Calculated properties

We ran harmonic transition-state theory on optB88-vdW//rev-vdW-DF2 on the bond scission of adsorbed AlHI2 that gives AlI2* and H* on molybdenum (110) (remark: the same calculation in rev-vdW-DF2 missed its lab check on barriers; no saddle, as the path falls straight to the products; a reactant or product has no intact minimum; further bonds break past the saddle) and found that its log10 of the reaction probability per incident gas molecule at 300 °C is 0.0.
We ran harmonic transition-state theory on optB88-vdW//rev-vdW-DF2 on the reaction Ru(cymene)(chd)* → Ru(chd)* + cymene* on Ru(0001) precovered with 0.6 cymene per nm² (1.59 nm² cell, chd: 1,3-cyclohexadiene, cymene: p-cymene) (remark: the same calculation in rev-vdW-DF2 missed its lab check on clean surfaces' barriers; the barrier may be too high, as the path starts above the reactants' lowest state; any barrier to entering the layer is left out; may be too fast, as any rise to the separated fragments isn't counted) and found that its log10 γ (reaction probability per gas-phase collision with the surface, no blocking by the layer, 300 °C) is -0.1.